First-principles data

Task: estimate the rev-vdW-DF2 result for the reaction Mo(CH2CHCH2)Cp(CO)2* → Mo(CH2CHCH2)(CO)2* + (Cp)* on Mo(321) (remark: the barrier may be far too high, as the path may not begin at the reactant's lowest pose).
Answer: Mo-C separation at the saddle point for the dissociating bond 3.35 Å, imaginary frequency of the transition state (magnitude, rigid slab) 84 cm⁻¹, net QTAIM charge on the adsorbate in the transition state -2.96 e and ZPVE correction to the forward barrier height 0.02 eV